r²SCAN predicts that a tetragonal Ta<sub>4</sub>Pt<sub>5</sub>Zn(101) slab in P4/mmm, #123 (film thickness 8.3 Å) has a work function Φ of 4.51 eV.